Within r2SCAN+rVV10, the hydrogen interstitial (H_i) in the vicinity of the monolayer WS2/a-HfO2 interface (monolayer WS2, 0.4 Å from interface 1, O CN = 1 at q = +1, Hf CN = 1 at q = -1) (remark: one site in one model; a metastable level in HSE06; its depth differs with its charge; the same calculation in HSE06 missed its lab check) is found to have an energy separation from the monolayer WS2 VBM up to the (0/-1) transition level of 0.26 eV.